Simulation summary

Calculations on an O atom (bonded to 2 Ga and 1 Zn; 2.96 Å from the defect) at an O vacancy (charge 0; the missing O was bonded to 2 Ga and 2 Zn; nearest metals Ga at 1.5 Å, Ga at 1.6 Å, Zn at 2.5 Å, Zn at 3.3 Å and Zn at 3.6 Å) in amorphous InGaZnO4 of low density (5.24 g/cm³) with r²SCAN (remark: not checked against measurements; a learned potential made the glass; with the core hole its sign may differ) yield an initial-state O 1s binding-energy shift (relative to its element's mean in the defect-free film) of 0.25 eV and an initial-state O 1s binding-energy shift (relative to the same atom without the defect) of -0.14 eV.